[GFN1-xTB (tight binding)] Ge1 Si2 in P3m1, V_Si[0] (site 3 of 8), supercell size: 36 atoms: calculated E_gap (HOMO-LUMO) = 0.000 eV